Computed values

- AgCu$_{2}$Al (Pmmn, #59), (100)-oriented surface, 12.9-Å-thick slab: vdW-DF-C09 work function Φ 4.73 eV
- ZrInSeS (R3m), W substituting for Zr, 1 in 7: r2SCAN-L (remark: doubtful: it includes the strain energy of another functional's geometry) substitution energy 3.41 eV
- PdSnSe$_{4}$ (P2$_{1}$/c, #14): HSE06 calculated bandgap 0.00 eV
- TiIn (Pmma, #51), (001)-oriented surface, 10.2-Å-thick slab: HSEsol calculated bandgap 0.00 eV